DFT results

r²SCAN-L predicts that PbAl<sub>4</sub> (P-3m1) has a density of electronic states g(E) within roughly 0.2 eV on either side of the Fermi level of 0.468 states/eV per atom.